| crystal | space group | system | method | result |
|---|---|---|---|---|
| hexagonal potassium zinc antimonide (KZnSb) | P6̄m2 | Li_Zn defect, 1 in every 8 substituted | HSE06 | theoretical E_gap (HOMO-LUMO) 0.000 eV |
| tetragonal MgCd₃Po₄ | I4̄2m | - | PBEsol | theoretical E_gap (HOMO-LUMO) 0.000 eV |
| Si2GeSn | P-3m1 | neutral Si vacancy (next to 3 Ge and 1 Si), 32-atom cell | HSE06 | theoretical E_gap (HOMO-LUMO) 0.116 eV |
| W3MoS5Te3 | Cm | neutral Mo-on-Te antisite (site 3 of 3), 24-atom cell | HSE06+D3(BJ) | theoretical E_gap (HOMO-LUMO) 0.592 eV; net spin magnetisation per cell 2 μ_B; largest local spin magnetic moment μ_spin 1.888 μ_B |